DFT results

[PBEsol ΔSCF on r²SCAN+rVV10 geometries] SiO2 (amorphous, 4.1 surface OH per nm²), surface O atom (bonded to H and Si, and to Al of the adsorbate; donating an H bond to O; 0.1 Å below the adsorbate-free surface's top heavy atom) beside intact adsorbed AlMe2Cl, coverage 0.69 per nm² (remark: its lab check passed, but had no case like this; one small patch, and a learned potential made the glass; the surface is metastable, as it has a lower form): EB(O 1s) (adsorbate-free surface E_vac = 0, calibrated to one experimental line) = 538.90 eV, oxygen 1s core-electron binding energy shift (ΔCEBE) from the same level in the substrate = 0.74 eV